DFT results

LaF3 (0001) surface, reaction La(NMe2)* + F* + Ga(NMe2)3(g) → La(NMe2)2* + GaF(NMe2)2(g) at a top La atom (originally bonded to 9 F), 1.33 nm² cell by ωB97M-V//r²SCAN+rVV10 (remark: not checked against measurements; a state may be metastable) -> reaction energy ΔE for taking up the ligand 1.05 eV
vapor-phase conversion of SiH2I2 and SiH3N(CH3)2 into SiHI2N(CH3)2 and SiH4 by exchange of ligands by transition-state theory with Eckart tunneling on PBE0-D3(BJ)//ωB97X-D3(BJ) (remark: not checked against measurements; part of the path wasn't followed, so the barrier may be higher) -> log10 k at 100 °C (high-pressure limit, k in cm³ molecule⁻¹ s⁻¹) -24.9, log10 k at 200 °C (high-pressure limit, k in cm³ molecule⁻¹ s⁻¹) -23.0, log10 k at 300 °C (high-pressure limit, k in cm³ molecule⁻¹ s⁻¹) -21.8, log10 k at 400 °C (high-pressure limit, k in cm³ molecule⁻¹ s⁻¹) -20.9
Si2N2O (disilicon dinitride oxide) (Cmc2_1), missing O atom, in its lowest form at each charge by HSE06 (remark: not checked against measurements) -> minimum principal component of the elastic dipole tensor for q = 0 (positive = expansive) -18.4 eV, intermediate eigenvalue of the elastic dipole tensor in charge state 0 (positive for lattice expansion) -5.9 eV, elastic dipole tensor, max. principal value (q = 0, > 0 for expansion) -3.4 eV
SiO2 on Si(001) under 1.5% biaxial compression, Si dangling bond (backed by three Si, a model of the Pb1 centre) near the interface, 1.0 Å into the Si from interface 1 by HSE06 (remark: one site in one model; shallow levels aren't counted) -> thermodynamically stable charge state with the Fermi level at the Si valence band maximum 1 e, charge state of lowest formation energy at the Si conduction band minimum 0.00 e
the gas-phase dissociative electron attachment e⁻ + MgCpBr → MgBr⁻ + Cp by ωB97M-V//ωB97X-D3(BJ) (remark: not checked against measurements) -> thermochemical onset at 0 K 1.92 eV
surface reaction MoO2F2_ads → MoOF2_ads + O_ads on single-crystal Mo(321) by r²SCAN+rVV10//rev-vdW-DF2 (remark: this method puts whole depositions too far uphill) -> ΔE of reaction with adsorbates at infinite separation -0.28 eV
the aqueous conversion of [In(C3H4N2)(OH)(H2O)4]²⁺ (octahedral, singlet, ligand bound by 1 ring N, protonated at ring N) to [In(C3H4N2)(OH)(H2O)5]²⁺ (pentagonal bipyramidal, singlet, ligand bound by 1 ring N, protonated at ring N), balanced by liquid water; ligand, in any protonation state: pyrazole by r²SCAN-D4/SMD//B3LYP-D4 with no outer waters (remark: not checked against measurements) -> standard-state Gibbs free energy change (25 °C) 14.5 kJ/mol
the aqueous cleavage of the Si-C bond of SiF3-CH(SiH3)2 (a cluster model of SiC or SiCO) by acid hydrolysis with H3O⁺, 3 further explicit waters, etchant at 1 mol/L, associative path by r²SCAN-D4/SMD//B3LYP-D4 (remark: this method missed its lab check; the change with temperature is unreliable; probably too high, as the hydronium must stay beside the bond) -> log₁₀(k_TST/s⁻¹) per bond (80 °C, [etchant] = 1 M) -14.7, log₁₀(k_TST/s⁻¹) per bond (160 °C, [etchant] = 1 M) -11.7
(001)-oriented ferroelectric KNbO3 film (P4mm) sandwiched between short-circuited iridium-terminated IrAl(001) electrodes, 17 cation planes thick, ending in KO, CsCl-type IrAl strained to fit the film, abrupt single-domain model, planes counted from the interface that the polarization points away from by r²SCAN+rVV10 (remark: not checked against measurements; the electrode is strained by up to 6.1%) -> layer-projected DOS at the Fermi energy, cation layer 7 3.7e-06 per eV per cation, layer-projected DOS at the Fermi energy, cation layer 8 0.00010 per eV per cation, layer-projected DOS at the Fermi energy, cation layer 9 3.2e-06 per eV per cation, layer-projected DOS at the Fermi energy, cation layer 10 0.00029 per eV per cation, layer-projected DOS at the Fermi energy, cation layer 11 1.6e-05 per eV per cation, layer-projected DOS at the Fermi energy, cation layer 12 0.0019 per eV per cation
InGaZnO4 quenched into the amorphous state at 3 K ps⁻¹, O atom (bonded to 1 In, 1 Ga and 1 Zn; 3.87 Å from the defect) at an O vacancy (charge +2; the missing O was bonded to 1 In, 1 Ga and 1 Zn; nearest metals Zn at 2.3 Å, Zn at 2.8 Å, Ga at 3.0 Å, Ga at 3.0 Å and In at 3.2 Å) by r2SCAN (remark: not checked against measurements; a learned potential made the glass; without the cell's charged background, about 0.2 eV higher per unit of positive charge; with the core hole its sign may differ) -> initial-state O 1s binding energy relative to the average for oxygen in the defect-free film 0.11 eV, initial-state O 1s core-level shift (CLS) from the same atom's binding energy in the pristine structure -0.16 eV
the reaction TaF3* → TaF2* + F* on Si-terminated TaSi2(10-12) by RPBE//rev-vdW-DF2 -> energy barrier for the surface reaction from the adsorbed initial state 0.38 eV, transition-state energy relative to the gas-phase reactant -1.83 eV
Cl-terminated Si(001)-(2×1) with a subsurface C neighbour (one atom, just below the reaction site), reaction GeH4(g) + Cl* → H* + GeH3Cl(g) (exchange with a surface group; the two bonds swap partners) at a surface Si atom, 2.36 nm² cell by r²SCAN+rVV10 (remark: not checked against measurements) -> adsorption energy before reaction, E(adsorbed) − E(separated) -0.14 eV, net reaction energy including product desorption, from separated reactants to separated products 0.21 eV, energy of reaction from isolated reactants to adsorbed products, before any product desorbs -0.02 eV, energy required to desorb the gaseous product 0.23 eV
zinc-blende gallium arsenide, N–vacancy complex (N_As–V_As), charge 0, spin 1/2, about C1 symmetry, nucleus: Ga with 1 N at 2.04 Å and 3 As at 2.49 to 2.50 Å, 3.41 Å from the atom with the most spin by HSE06 (remark: this charge is never the stable one) -> atomic spin population (Voronoi partitioning) 0.015 electrons, site-projected net spin of s character (PAW sphere) 0.006 electrons, PAW-sphere p spin population of the atom 0.009 electrons, d-orbital spin population in the atom's PAW sphere 0.002 electrons
gas-phase dissociative ionization e⁻ + InMe2F → InMe2 + F⁺ + 2 e⁻ by r²SCAN-D4//ωB97X-D3(BJ) (remark: not checked against measurements) -> thermochemical onset at 0 K 22.69 eV
isolated system of one neutral copper atom and one neutral silver atom, lowest electronic state found, relative to the separate atoms by scalar-relativistic Hartree-Fock (remark: not checked against measurements) -> V(r = 0.3 Å) 8570.9 eV, V(r = 0.35 Å) 5755.6 eV, V(r = 0.4 Å) 3997.2 eV, V(r = 0.45 Å) 2881.5 eV, V(r = 0.5 Å) 2086.3 eV, V(r = 0.6 Å) 1087.3 eV
gas-phase dissociation RuCpCl → RuCp + Cl by CCSD(T)//ωB97X-D3(BJ) (remark: not checked against measurements; some of this molecule's thresholds have a large triples correction) -> BDE at 0 K 5.07 eV
elementary step NH3(ads) + Br(ads) → NH2(ads) + HBr(ads) on C54-TiSi2(111) with Si termination by rev-vdW-DF2 (remark: not checked against measurements) -> ΔE of reaction with adsorbates at infinite separation 0.84 eV
uncovered (111) face of copper, C atom (bonded to 3 H and N; one of 2 alike) of intact adsorbed SiMe3(NMe2), coverage 1.14 per nm² by r²SCAN on r²SCAN+rVV10 geometries -> ground-state partial charge on C from Bader analysis 0.31 e, final-state partial charge on C from Bader analysis, including the charge of the core hole -0.80 e, gain in QTAIM electron population of the adsorbate due to the core hole (exaggerates the charge transfer) 0.37
hydrolysis of the Ge–H bond in the germanium cluster model GeH(GeH3)2–H in aqueous solution, 4 further explicit waters, in pure water, direct path with no adduct by ωB97M-V/SMD//B3LYP-D4 (remark: this method missed its lab check) -> electronic energy of the pre-reaction complex with respect to the separated reactants -29.7 kJ/mol, electronic energy of the transition state relative to the separated reactants (Ge-O forms, Ge-H breaks and 5 H transfers) 142.2 kJ/mol, electronic energy of the product complex relative to the isolated reactants -8.4 kJ/mol
uncovered (111) face of iridium, surface Ir atom (bonded to 9 Ir, and to C of the adsorbate; 0.1 Å above the adsorbate-free surface's top heavy atom; one of 2 alike) beside intact adsorbed C2H2, coverage 0.98 per nm² by RPBE ΔSCF on r²SCAN+rVV10 geometries -> Ir 4f7/2 XPS peak position on a Fermi-referenced binding-energy scale calibrated with one measured line 60.60 eV, Ir 4f7/2 BE shift from the substrate signal -0.21 eV
polar Pca2₁ phase of HfO2 with 6.25 cat.% Pr and compensating vacancies on 1.56% of O sites, stress-free, one quasi-random Hf30Pr2O63 cell by HSE06 (remark: not checked against measurements) -> lattice constant a 5.276 Å, lattice parameter b 5.060 Å, unit-cell dimension along the c axis 5.103 Å
bare Ru(0001) versus methylated amorphous SiO2 (a model of SiOCH), with 2.8 Si-CH3 and 1.4 OH per nm², initial uptake of bis(ethylcyclopentadienyl)ruthenium after the inhibitor trimethylamine (100 Pa; a layer with a one-molecule gap in each cell wherever it stays), precursor at 10 Pa by transition-state theory on r²SCAN+rVV10 (no better than guessing on published processes) (remark: this method missed its lab check on sticking probabilities; first steps on ideal surfaces, not a film's selectivity; one patch of a glass that a learned potential made; the limits are for a further step that takes 1 s or no time; the slab may have a lower form; this approach missed its lab check on selectivity; uptake on Ru(0001) may be too high; uptake on SiOCH may be too high) -> lower bound on the orders of magnitude by which uptake is faster on Ru(0001) than on SiOCH at 150 °C 18.8, upper bound of log_10(r_Ru(0001)/r_SiOCH), r = uptake rate, at 150 °C 22.8
AlN (wurtzite), Sc content 25% of cation sites, (0001) film at -1% biaxial strain, one quasi-random Al36Sc12N48 cell by r2SCAN (remark: the same calculation in HSE06 missed its lab check) -> theoretical band gap (counting any defect levels) 4.10 eV
oxygen vacancy in 2:1:1 amorphous In-Ga-Zn oxide (In:Ga:Zn cation ratio), mean over O sites bonded to 2 In + 1 Zn by r2SCAN (remark: a learned potential made the glass; not checked against measurements) -> energy relative to the mean O site, charge state +2 -0.10 eV
diamond cubic silicon, Al–F complex (Al_Si–F_i), charge 0, atom: Si with 1 F at 1.69 Å and 3 Si at 2.33 Å, 1.7 Å from the defect by HSE06 ΔSCF on r²SCAN geometries (remark: such values missed their lab check; one k-point can split like atoms by about 0.3 eV; the frozen core may make Si's shifts 10 to 20% too large) -> Si 2p binding energy shift with respect to the pristine bulk 1.33 eV
all-amorphous HfO2-on-In2O3 stack, Hf atom (bonded to 6 O at 2.03 to 2.12 Å; 2.8 Å into the amorphous HfO2 from the interface) in a stack by HSE06 ΔSCF (remark: atoms' shifts narrowly missed their lab check; one small model of the interface; the frozen core made Hf's shifts 21% too large in test molecules) -> Hf 4f XPS peak shift towards higher binding energy from the average position inside the amorphous HfO2 -0.58 eV
NbAl3 (I4/mmm), neutral Nb vacancy, removed Nb referred to the pure element by PBEsol on rescaled r²SCAN geometries (remark: not checked against measurements) -> formation energy 2.49 eV
wurtzite gallium nitride (P6_3mc), Li dopant on a Ga site, in its lowest form at each charge by DD-r²SCAN (remark: not checked against measurements) -> min eig(P_ij), elastic dipole tensor, q = -1, E_F − E_VBM = 0 (positive for expansion) 2.5 eV, intermediate principal component of the defect elastic dipole in charge state -1, Fermi energy at the valence-band maximum, positive for a defect that expands the host 3.7 eV, P_1 in the -1 charge state for E_F = E_v (elastic dipole principal values ordered P_1 ≥ P_2 ≥ P_3, positive for dilatation of the crystal) 3.7 eV
a shorted capacitor of wurtzite AlN (0001) between Mo(110) electrodes, 8 cation planes thick, bcc Mo strained to fit the film, abrupt single-domain model by RPBE on r²SCAN+rVV10 geometries (remark: not checked against measurements) -> normal component of the electric field within the film (negative if directed against the polarisation) 3.5 MV/cm
amorphous Ga-Zn-O with Ga:Zn = 1:1, Zn atom (bonded to 4 O; 3.24 Å from the defect) at an O vacancy holding one H (charge -1; as H on metal; the missing O was bonded to 1 Ga and 3 Zn; nearest metals Ga at 1.5 Å, Zn at 1.7 Å, Zn at 1.8 Å, Zn at 2.0 Å and Ga at 3.3 Å) by r2SCAN (remark: not checked against measurements; a learned potential made the glass; metals trap two of the electrons, and in HSE06 such forms are almost never as stable as charge +1; without the cell's charged background, about 0.2 eV higher per unit of positive charge; with the core hole its sign may differ) -> initial-state Zn 1s binding energy relative to the average for zinc in the defect-free film 0.22 eV, initial-state Zn 1s core-level shift (CLS) from the same atom's binding energy in the pristine structure 0.03 eV
bare α-Al2O3(0001), C atom (bonded to 2 H, C and Al, and to Al of the surface) of intact adsorbed AlEt3, coverage 0.73 per nm² by PBEsol ΔSCF on r²SCAN+rVV10 geometries (remark: its lab check passed, but had no case like this; at best metastable, as a reacted form is lower) -> binding energy E_b of the carbon 1s level with respect to the vacuum level of the surface without adsorbates (calibrated to one measured line) 289.24 eV
free-standing HfO2 slab (parent phase: monoclinic P21/c, orientation: (111), cation layers: 3), with 4 H2O taken up on each face per 49 Å² cell by r²SCAN+rVV10 (remark: not checked against measurements; sensitive to the arrangement of H) -> absolute difference in E_vac between the top and bottom surfaces 0.00 eV, ionisation energy change ΔIE from the bare film (bulk band-edge reference, two-face average) -1.09 eV